Computed values

We ran MACE-MPA-0 (machine-learned potential) on In7P3As3Sb (space group No. 44) and found that its bulk modulus is 56 GPa. When Fe3Ir (space group No. 123) is calculated with PET-OMat-S (machine-learned potential), the bulk modulus is 181 GPa.